{"compound": "a-SiO2 with a surface OH coverage of 4.1 per nm²", "system": "reaction O-[C3H9Si]* + Ru(EtCp)2 → O-Ru(EtCp)* + [C3H9Si]EtCp (Ru(EtCp)2 = bis(ethylcyclopentadienyl)ruthenium) at a full inhibitor layer of (dimethylamino)trimethylsilane (bound by SiMe3(NMe2) + H* → SiC3H9* + C2H7N; 2.8 per nm²), less one molecule per cell,, in-plane cell area 1.45 nm²", "method": "ωB97M-V//r²SCAN+rVV10", "remark": "not checked against measurements; a higher saddle may lie on the way; from a constrained structure, not a true saddle; one patch of a glass that a learned potential made; the slab has a lower form", "transition-state energy (relative to the separated reactants) [eV]": 3.07, "activation barrier (from the adsorbed state) [eV]": 3.95}
{"compound": "bare Ru(0001)", "system": "reaction HfCp(OMe)3 → C8H13HfO3* + H* (by C-H scission; HfCp(OMe)3 = (cyclopentadienyl)trimethoxohafnium) at a full inhibitor layer of aniline (bound by aniline → C6H6N* + ½ H2; 1.9 per nm²), 1.57 nm² cell", "method": "optB88-vdW//r²SCAN+rVV10", "remark": "not checked against measurements", "transition-state energy (relative to the separated reactants) [eV]": -0.39, "activation barrier (from the adsorbed state) [eV]": 0.66, "shift of the transition-state energy by the inhibitor (inhibited less uninhibited surface, each at its best site) [eV]": 1.42, "reaction energy (from the separated reactants to the adsorbed products) [eV]": -1.21}